DFT results

bixbyite In2O3, O_i–O_i pair, charge +1, spin 1/2, about C1 symmetry, nucleus: In with 5 O at 2.06 to 2.20 Å, 3.02 Å from the atom with the most spin; HSE06 hybrid DFT (remark: the isotropic part lacks core polarization); smallest-magnitude principal value of the ¹¹⁵In hyperfine tensor: -25.6 MHz; intermediate-magnitude principal value of the ¹¹⁵In hyperfine tensor: -32.8 MHz; largest-magnitude principal component of the indium-115 hyperfine interaction: -34.2 MHz